Within transition-state theory on rev-vdW-DF2//r²SCAN+rVV10 (no better than guessing on published processes), the initial uptake of MoCl5 with no inhibitor on bare Mo(110) versus α-cristobalite SiO2(101) with 4.9 NH2 per nm² (precursor pressure of 10 Pa) (remark: this method missed its lab check on sticking probabilities; first steps on ideal surfaces, not a film's selectivity; the slab has a lower form; this approach missed its lab check on selectivity; uptake on Mo(110) may be too high) is found to have a log10 of the uptake rate on Mo(110) over that on aminated cristobalite (250 °C) of 0.0, a log10 of the uptake rate on Mo(110) over that on aminated cristobalite (400 °C) of 0.1 and a log10 of the uptake rate on Mo(110) over that on aminated cristobalite (550 °C) of 0.7.
Within HSE06 hybrid DFT, an oxygen vacancy (V(O)) in zircon-type hafnium silicate (μ_tot(q = +2) = 0 μB, μ_tot(q = +1) = 1 μB) (remark: one charge is never the lowest (negative U); one vibration describes it poorly; such barriers missed their lab check, and real ones can be far lower) is found to have a classical capture barrier from the configuration-coordinate curves (electron capture at charge +2) of 1.61 eV, a Marcus capture barrier (electron capture at charge +2) of 0.14 eV, a classical capture barrier from the configuration-coordinate curves (hole capture at charge +1) of 0.27 eV and a Marcus capture barrier (hole capture at charge +1) of 0.16 eV.
Within r²SCAN + T-matrix and Boltzmann transport, a copper-on-aluminum substitution (Cu(Al)) in cubic aluminum phosphide (defects of charge -2, ignoring scattering from mobile carriers) (remark: this method missed its lab check on dopants that give free carriers; the defect's scattering is probably a little low) is found to have a lattice thermal conductivity at 300 K (1e17 defects/cm³) of 106 W/(m K), a lattice thermal conductivity at 300 K (1e18 defects/cm³) of 104 W/(m K), a lattice thermal conductivity at 300 K (1e19 defects/cm³) of 89.8 W/(m K), a lattice thermal conductivity at 300 K (1e20 defects/cm³) of 50.5 W/(m K) and a lattice thermal conductivity at 300 K (1e21 defects/cm³) of 20.0 W/(m K).
Within TASK, an O vacancy with added 2 H near the interface of amorphous Al2O3 on amorphous InGaZn4O7 (5.2 Å into the amorphous Al2O3 from interface 1) (remark: one site in one model; shallow levels aren't counted; the passivant doesn't stay bonded at the defect; includes a wider rearrangement of the stack) is found to have a stable charge with the Fermi level at the VBM of amorphous InGaZn4O7 of 4 e and a stable charge with the Fermi level at the CBM of amorphous InGaZn4O7 of 2 e.
Within LAK + Boltzmann transport with a constant mean free path, orthorhombic Ga8Ag3Y3 (Immm) (r2SCAN-relaxed structure, a < b < c) (remark: the same calculation in r2SCAN missed its lab check) is found to have an ordinary weak-field Hall coefficient at 295 K (negative if electron-like) (field along a) of -17.3 ×10⁻¹⁰ m³/C, an ordinary weak-field Hall coefficient at 295 K (negative if electron-like) (field along b) of -9.37 ×10⁻¹⁰ m³/C, an ordinary weak-field Hall coefficient at 295 K (negative if electron-like) (field along c) of -7.42 ×10⁻¹⁰ m³/C and an ordinary weak-field Hall coefficient at 295 K (negative if electron-like) (averaged over directions) of -11.4 ×10⁻¹⁰ m³/C.
The N PKA in Si3N4 (silicon nitride) (β-phase Si3N4, 20.6 eV primary knock-on atom from a site off the C_3 axes, 3-fold coordinated by Si, 182-atom simulation cell at 0 K, launched roughly 3° off [10-10], 74° from head-on with a bonded neighbour, aimed to miss the N atom 4.2 Å ahead by 0.2 Å, one run) was studied in r²SCAN molecular dynamics, where its distance of the struck atom from its site (at 27.27 fs) equals 2.72 Å, its distance of the struck atom from its site (at 40.74 fs) equals 3.21 Å, its distance of the struck atom from its site (at 58.43 fs) equals 3.80 Å, its distance of the struck atom from its site (at 88.77 fs) equals 4.43 Å, its distance of the struck atom from its site (at 130.16 fs) equals 4.09 Å and its distance of the struck atom from its site (at 196.63 fs) equals 4.15 Å.
Within harmonic transition-state theory on RPBE//rev-vdW-DF2, CH3NH2* dissociation into CH3NH* and H* on the Si-terminated C49-TiSi2(021) surface (a < c < b) is found to have a log10 of the forward rate constant in s⁻¹ (200 °C) of 4.0, a log10 of the forward rate constant in s⁻¹ (300 °C) of 5.4, a log10 of the forward rate constant in s⁻¹ (400 °C) of 6.4, a log10 of the backward rate constant in s⁻¹ (300 °C, per site at unit coverages) of 0.1 and a log10 of the reaction probability per collision from the gas (300 °C) of -7.1.
B on Ga's site next to a vacancy of Ga in wurtzite GaN (P63mc) (charge -1, spin 1, about C1 symmetry, nucleus: Ga with 4 N at 1.92 to 1.99 Å, 3.62 Å from the atom with the most spin) was studied in PBEsol on HSE06 geometries, where its quadrupole coupling eQVzz/h of ⁶⁹Ga equals 16.6 MHz and its net spin on the atom (in its Voronoi cell) equals -0.002 electrons.
Within DFT-LDA, wurtzite AlN co-doped with Ca (8.33% of cation sites) and Zr (8.33% of cation sites) ((0001) film, in-plane biaxial strain +1%, a single quasi-random Al40Ca4Zr4N48 configuration) (remark: the same calculation in r2SCAN+rVV10 missed its lab check) is found to have an electromechanical coupling kt² of 15.3 %.
Within transition-state theory on rev-vdW-DF2//r²SCAN+rVV10, MoOCl4 adsorbed on a full inhibitor layer of acetylacetone (enol) (bound by Hacac → C5H7O2* + ½ H2; 3.4 per nm²) on clean (100) surface of TiN (supercell area of 1.78 nm²) (remark: not checked against measurements; each molecule is taken to wait as the bound ion; its electronic state is in doubt; the adsorbed precursor is ionized, so this holds only at about one per cell; with estimated vibrations) is found to have a Arrhenius activation energy of molecular desorption (400 °C) of 2.07 eV, a log10 of the rate constant of molecular desorption in s⁻¹ (250 °C) of -3.4, a log10 of the rate constant of molecular desorption in s⁻¹ (400 °C) of 1.1 and a log10 of the rate constant of molecular desorption in s⁻¹ (550 °C) of 3.9.
Within HSE06 hybrid DFT, a germanium vacancy (V(Ge)) in zinc-blende SiGe (F-43m) (an ordered alloy, charge -3, spin 1/2, about C2v symmetry, nucleus: Ge with 4 Si at 2.40 to 2.43 Å, 6.51 Å from the atom with the most spin, mean of 2 alike) (remark: a lower, rearranged state exists; the state is in doubt; the isotropic part lacks core polarization) is found to have an isotropic ⁷³Ge hyperfine coupling a of -4.96 MHz and an axial ⁷³Ge hyperfine coupling b (A∥ = a + 2b) of -0.94 MHz.
The reaction GaCH3(g) + NH2* → NH(GaH(CH3))* (insertion in a surface bond) at a surface Al atom on H-terminated AlN(0001) apart from the reaction site (0.75 ML H coverage, H on an adjacent Al, 1.00 nm² surface cell) was studied in r²SCAN+rVV10 (remark: not checked against measurements; the surface rearranged as it relaxed), where its reaction energy (from the separated reactants to the product) equals -2.32 eV.
The reaction MoOCl4 → MoOCl3* + Cl* on a-MoO3 surface (4.1 OH nm⁻²) representing the native oxide of molybdenum (supercell area of 1.46 nm²) was studied in optB88-vdW//r²SCAN+rVV10 (remark: not checked against measurements; one patch of a glass that a learned potential made), where its reaction energy (from the separated reactants to the adsorbed products) equals -1.06 eV.
Within HSE06 on r²SCAN geometries, an O atom (bonded to 2 In and 1 Ga; 3.13 Å from the defect) at an O vacancy (charge 0; the missing O was bonded to 1 In and 2 Ga; nearest metals In at 1.5 Å, Ga at 1.7 Å, Ga at 2.8 Å, Zn at 3.2 Å and Zn at 3.3 Å) in amorphous InGaZnO_x (In/Ga/Zn molar ratio 2/1/1) (remark: such values missed their lab check; a learned potential made the glass) is found to have a quadrupole coupling C_Q of ¹⁷O of 6.13 MHz.
Within PBEsol ΔSCF on HSE06 geometries, an O atom (bonded to 2 Si at 1.62 to 1.64 Å with an angle of 139°; 3.2 Å from the defect's centre; 1.6 Å into the amorphous SiO2 from the interface) at a Si dangling bond (backed by three Si, a centre of the Pb family) (charge -1; 1.2 Å into the Si from the interface) in a stack of Si(001)–SiO2 interface model 2 (remark: atoms' shifts narrowly missed their lab check; one small model of the interface) is found to have a core-level O 1s binding-energy shift (relative to the same atom without the defect) of -0.67 eV, an initial-state part of the O 1s shift (relative to the same atom without the defect) of -0.61 eV and a final-state (screening) part of the O 1s shift (relative to the same atom without the defect) of -0.06 eV.
Within HSE06 on r²SCAN geometries, an In atom (bonded to 6 O; to 5 O without the defect; 3.63 Å from the defect) at an O vacancy (charge 0; the missing O was bonded to 1 In, 2 Ga and 1 Zn; nearest metals Ga at 1.7 Å, Zn at 1.8 Å, In at 2.4 Å, Ga at 2.5 Å and Ga at 3.4 Å) in low-density amorphous InGaZnO4 (5.53 g/cm³) (remark: such values missed their lab check, which had only other elements; a learned potential made the glass) is found to have a quadrupole coupling C_Q of ¹¹⁵In of 203 MHz.
the aqueous-phase deprotonation step [WOF3(OH)(H2O)] → [WO2F3(H2O)]⁻ + H⁺ was studied in ωB97M-V/SMD//B3LYP-D4 with 12 explicit outer waters (remark: this method missed its lab check; the method's mean absolute error on like measurements is 1.6 log units), where its pKa at 25 °C equals -0.7 and its standard Gibbs energy of reaction at 25 °C equals -4.0 kJ/mol.
The etch step (*Si)2SiF2 + F2(g) → (*Si)SiF3 + *SiF (F2 breaking the Si-Si back bond; once the site has reacted with 1 F2) on F-terminated Si(100)-(2×1), one F per dimer atom (cell area 1.18 nm²) was studied in RPBE//r²SCAN+rVV10 (remark: not checked against measurements), where its reaction energy (from the separated reactants to the product) equals -6.30 eV and its reaction energy (from the separated reactants to the product, at the best site found) equals -6.73 eV.
CH adsorbed on Ru/Si-terminated CsCl-type RuSi(110) was studied in RPBE//rev-vdW-DF2 (remark: the same calculation in rev-vdW-DF2 missed its lab check), where its formation energy (against CH4(g) and H2(g)) equals 2.04 eV.
Within LC-ωPBE-D3(BJ)/SMD//B3LYP-D4 with no outer waters, the aqueous half-reaction [SbOF(OH)4]²⁻ + 2 H⁺ + 2 e⁻ ⇌ [SbF(OH)4]²⁻ + H2O (remark: the same calculation in ωB97M-V/SMD missed its lab check; the method's mean absolute error on like measurements is 0.44 V) is found to have a standard reduction potential vs SHE of 0.25 V.
Within r²SCAN+rVV10, the reaction Si-O + H2O → Si-OH + H-O of one molecule with one Si-O bond in SiO2 (amorphous, Si:OH = 6:1, model formula Si36O75H6) (pristine network before the molecule arrives, at one representative 1.61 Å bond from the attacked Si in its SiO4 unit to the leaving O, which bridges 2 Si at 171°) (remark: the glass is a bond-switching model) is found to have a Bader charge of the attacked Si of 3.28 e and a Bader charge of the leaving O of -1.64 e.
Within LC-ωPBE-D3(BJ)/SMD//B3LYP-D4, the aqueous reaction H3PO4 + SiH2(OH)(SiH3) → H2O + P(O)(OH)2(OSiH2SiH3) (undissociated molecules at 1 mol/L in pure water, no explicit solvent) (remark: checked against only a few measurements) is found to have a Gibbs energy of reaction at 25 °C of -0.7 kJ/mol.
An O atom (bonded to C, and to Ir of the surface) of intact adsorbed acetone on (2×2)-O_fcc/Ir(111) at θ_O = 0.25 (adsorption density 0.98 nm⁻²) was studied in r²SCAN ΔSCF on r²SCAN+rVV10 geometries (remark: not checked against measurements), where its core-level O 1s binding-energy shift (relative to O bonded to C in gaseous acetone, after adding the adsorbate-free surface's work function) equals -0.11 eV, its initial-state part of the O 1s shift (relative to O bonded to C in gaseous acetone, after adding the adsorbate-free surface's work function) equals 3.16 eV and its final-state (screening) part of the O 1s shift (relative to O bonded to C in gaseous acetone, after adding the adsorbate-free surface's work function) equals -3.27 eV.
gaseous PCl4 (name: phosphorus tetrachloride) was studied in ωB97X-D3(BJ), where its Hirshfeld charge on the P atom equals 0.30 e, its least positive Hirshfeld charge on one Cl atom equals -0.12 e, its most positive Hirshfeld charge on one Cl atom equals -0.02 e, its Hirshfeld spin population on the P atom equals 0.37, its lowest Hirshfeld spin population on one Cl atom equals 0.04 and its highest Hirshfeld spin population on one Cl atom equals 0.28.
A Si atom (in C3H9Si; bonded to 3 C, and to O of the surface) of reacted SiHMe3 (split into C3H9Si (on O) and H (on Mo)) on p(2×1)-O/Mo(110) (0.5 ML, threefold hollow) (adsorption density 0.89 nm⁻²) was studied in r²SCAN+rVV10 (remark: other products may be lower), where its shortest bond length Si-C equals 1.85 Å, its longest bond length Si-C equals 1.86 Å, its bond length Si-O (to the surface) equals 1.71 Å and its height above the adsorbate-free surface's top heavy atom equals 2.0 Å.
the gas-phase insertion pathway from NiCl2 + SiH2 to Ni(SiH2Cl)Cl was studied in ωB97X-D3(BJ) (remark: a species has a lower, rearranged form; the bond is only partly broken in the product), where its reaction entropy at 298 K and 1 bar equals -151.0 J/(mol K) and its zero-point contribution to the reaction enthalpy equals 16.8 kJ/mol.
Within TASK on r²SCAN+rVV10 geometries, 2H-MoS2 (P63/mmc) with Ta on 12.5% of the Mo sites (2.3×10²¹ cm⁻³) (bulk layered crystal, periodic array of neutral dopants, at the undoped r2SCAN+rVV10 lattice, no spin-orbit coupling) (remark: not checked against measurements; the band is ill-defined at some k-points) is found to have a band velocity relative to the undoped band's (corrected for the array's band folding, at the Fermi surface) of 1.05, a spectral weight kept by the unfolded band (at the Fermi surface) of 78 %, a share of the band on Ta (at the Fermi surface) of 3.5 % and a share of the band on the replaced atom before doping (at the Fermi surface) of 8.0 %.
Si3Ge (space group P-4m2) with 4.17% of the Si atoms replaced by Sn (1.5×10²¹ cm⁻³) (ordered alloy, periodic array of neutral dopants, site beside 2 Si and 2 Ge, at the undoped r2SCAN lattice, site symmetry mm2, no spin-orbit coupling) was studied in TASK on r²SCAN geometries (remark: not checked against measurements; another form is close in energy, and other methods may prefer it), where its energy of the conduction valley at 0.33 of the way from Γ to Z relative to the band edge (undoped host) equals 0.254 eV and its change on doping in the energy of the conduction valley at 0.33 of the way from Γ to Z relative to the band edge equals 0.001 eV.
Within HSE06 (partly with r²SCAN force constants) + T-matrix and Boltzmann transport, an indium-on-aluminum substitution (In(Al)) in α-alumina (1 × 10²⁰ neutral defects per cubic centimeter) (remark: the same calculation in r2SCAN missed its lab check) is found to have a mean phonon-defect scattering rate from the mass change alone (2 THz) of 1.1 ns⁻¹, a mean phonon-defect scattering rate from the mass change alone (3 THz) of 9.2 ns⁻¹, a mean phonon-defect scattering rate from the mass change alone (4 THz) of 82 ns⁻¹, a mean phonon-defect scattering rate from the mass change alone (6 THz) of 150 ns⁻¹, a mean phonon-defect scattering rate from the mass change alone (8 THz) of 76 ns⁻¹ and a mean phonon-defect scattering rate from the mass change alone (12 THz) of 41 ns⁻¹.
The etch step (*O)3SiBr + HCl(g) → (*O)2SiBrCl + *OH (HCl breaking the Si-O back bond) on low-cristobalite SiO2(101) carrying 4.9 single silanol (≡Si–OH) sites per nm² (in-plane cell area of 1.63 nm²) was studied in r²SCAN+rVV10, where its zero-point correction to the activation barrier (from the adsorbed state) equals 0.07 eV, its zero-point correction to the transition-state energy (relative to the separated reactants) equals 0.12 eV, its zero-point correction to the adsorption energy before reaction equals 0.06 eV and its zero-point correction to the reaction energy (from the separated reactants to the product) equals 0.12 eV.
the gas-phase ion-pair formation e⁻ + ZrCl4(OMe2) → ZrCl3(OMe2)⁺ + Cl⁻ + e⁻ was studied in r²SCAN-D4//ωB97X-D3(BJ) (remark: not checked against measurements), where its thermochemical threshold energy at 0 K equals 7.10 eV.
decomposition of adsorbed CCCC to adsorbed CCC and adsorbed atomic carbon on Si-terminated CoSi2(111) was studied in harmonic transition-state theory on rev-vdW-DF2 (remark: this method missed its lab check on barriers; the surface itself rearranges; the saddle has no imaginary mode on a rigid slab), where its log10 of the forward rate constant in s⁻¹ (200 °C) equals -5.4, its log10 of the forward rate constant in s⁻¹ (300 °C) equals -2.2, its log10 of the forward rate constant in s⁻¹ (400 °C) equals 0.1 and its log10 of the backward rate constant in s⁻¹ (300 °C, per site at unit coverages) equals 9.2.